First-principles data

Q: What does DD-RSH-CAM give for a gold substitutional on germanium in ordered GeSe0.25S0.75 (space group P-1) (chemically ordered alloy, 2i lattice site, coordination shell of 2 S and 1 Se with mean radius 2.48 Å) (remark: this method missed its lab check)?
A: The lowest stable charge is -3 e.

Task: estimate the DD-RSH-CAM result for a zirconium substitutional on calcium in cubic CaF2 (remark: a further charge may be stable).
Answer: lowest stable charge -2 e

Q: What does DD-RSH-CAM give for a platinum substitutional on zinc in ordered Mg0.125Zn0.875Se (space group F-43m) (chemically ordered alloy, 4b site, 4 Se neighbors, mean bond length 2.47 Å) (remark: a charge may not be stable)?
A: The lowest stable charge is -2 e.

Q: What does HSE06 give for a lead substitutional on aluminum in Al7BN8 (space group Cm) (chemically ordered alloy, 4b site, 4 N neighbors, mean bond length 1.90 Å) (remark: a charge may not be stable; the carriers may be the host's own; a further charge may be stable; this method missed its lab check)?
A: The lowest stable charge is -3 e.

Task: estimate the DD-RSH-CAM result for a gadolinium substitutional on molybdenum in 2H-MoTe2 (space group P63/mmc) (remark: a charge may not be stable; this method missed its lab check).
Answer: lowest stable charge -3 e

Task: estimate the r2SCAN with HSE06 band edges result for Cu on In's site in InAl3As4 (space group P-43m) (an ordered alloy) (remark: this method missed its lab check).
Answer: lowest stable charge -2 e

Q: What does r2SCAN+rVV10 with HSE06 band edges give for a platinum substitutional on lead in rock-salt PbSe (remark: a further charge may be stable; a charge may not be stable; this method missed its lab check)?
A: The lowest stable charge is 0.00 e.

Q: What does HSE06 give for a rhodium substitutional on aluminum in ordered Ga0.5Al0.5Sb (space group P-4m2) (ordered alloy) (remark: a charge may not be stable)?
A: The lowest stable charge is -2 e.

Task: estimate the DD-RSH-CAM result for a bromine substitutional on nitrogen in ordered Sc0.125Al0.875N (space group Cm) (atomically ordered alloy, substitution at the 2a Wyckoff site, 4 neighbouring Al atoms, average site–Al distance 1.94 Å) (remark: a charge may not be stable; a further charge may be stable).
Answer: lowest stable charge -1 e

Q: What does DD-RSH-CAM give for an arsenic substitutional on yttrium in YAG (Y3Al5O12) (space group Ia-3d) (remark: a further charge may be stable)?
A: The lowest stable charge is -2 e.

Q: What does r2SCAN with HSE06 band edges give for the phosphorus interstitial in o-HfO2 (space group Pca21) (remark: a lower state may be missing; the guest may have taken a host atom's site)?
A: The lowest stable charge is -3 e.

Task: estimate the r2SCAN+rVV10 with HSE06 band edges result for Ni on Mo's site in 2H-MoSe2 (space group P63/mmc) (remark: a charge may not be stable; this method missed its lab check).
Answer: lowest stable charge -2 e

Task: estimate the r2SCAN+rVV10 with HSE06 band edges result for a rhodium substitutional on magnesium in ordered Mg0.5Zn0.5Se (space group P-4m2) (ordered alloy).
Answer: lowest stable charge -1 e

Q: What does r2SCAN with HSE06 band edges give for the argon interstitial in cubic Sc2O3 (remark: the carriers may be the host's own; a lower state may be missing; a further charge may be stable)?
A: The lowest stable charge is -1 e.

Task: estimate the HSE06 result for the palladium interstitial in stibnite Sb2S3 (space group Pnma) (remark: a lower state may be missing; a further charge may be stable; this method missed its lab check).
Answer: lowest stable charge -2 e

Task: estimate the DD-RSH-CAM result for the molybdenum interstitial in rhombohedral BaTiO3 (remark: a lower state may be missing; a charge may not be stable; this method missed its lab check).
Answer: lowest stable charge -1 e

Q: What does HSE06 give for the silver interstitial in cubic BN (remark: a lower state may be missing; a charge may not be stable; the guest may have taken a host atom's site; this method missed its lab check)?
A: The lowest stable charge is -3 e.

Q: What does DD-RSH-CAM give for a rhodium substitutional on gallium in ordered Ga0.875Al0.125As (space group F-43m) (atomically ordered alloy, substitution at the 4a Wyckoff site, 4 neighbouring As atoms, average site–As distance 2.46 Å)?
A: The lowest stable charge is -2 e.

Task: estimate the HSE06 result for a carbon substitutional on zinc in zinc-blende ZnS (space group F-43m) (remark: a charge may not be stable).
Answer: lowest stable charge -2 e

Task: estimate the HSE06 result for the boron interstitial in C-type Dy2O3 (remark: a lower state may be missing; a charge may not be stable; a further charge may be stable; this method missed its lab check).
Answer: lowest stable charge -3 e

Q: What does HSE06 give for an indium substitutional on lanthanum in hexagonal La2O3 (remark: a further charge may be stable)?
A: The lowest stable charge is -2 e.

Q: What does DD-RSH-CAM give for a phosphorus substitutional on tantalum in LiNbO3-type LiTaO3?
A: The lowest stable charge is -2 e.

Q: What does HSE06 give for a cadmium substitutional on germanium in quartz-type GeO2?
A: The lowest stable charge is -2 e.

Task: estimate the r2SCAN with HSE06 band edges result for Al on C's site in Si2CN4 (space group Aea2) (remark: a further charge may be stable; the carriers may be the host's own; a charge may not be stable; this method missed its lab check).
Answer: lowest stable charge -3 e

Q: What does r2SCAN with HSE06 band edges give for a selenium substitutional on oxygen in rhombohedral YOF (remark: a further charge may be stable; a charge may not be stable; the carriers may be the host's own)?
A: The lowest stable charge is -4 e.

Task: estimate the HSE06 result for the manganese interstitial in ferroelectric SrBi2Ta2O9 (remark: a lower state may be missing; a further charge may be stable; this method missed its lab check).
Answer: lowest stable charge 0.00 e

Q: What does HSE06 give for a selenium substitutional on nitrogen in ordered Ga0.125Al0.875N (space group Cm) (ordered alloy, 4b site with 3 Al and 1 Ga nearest neighbors at an average distance of 1.90 Å) (remark: a lower state may be missing; a charge may not be stable; a further charge may be stable; this method missed its lab check)?
A: The lowest stable charge is -1 e.

Task: estimate the DD-RSH-CAM result for a silver substitutional on indium in zinc-blende InSb (space group F-43m) (remark: a further charge may be stable; a charge may not be stable; this method missed its lab check).
Answer: lowest stable charge -2 e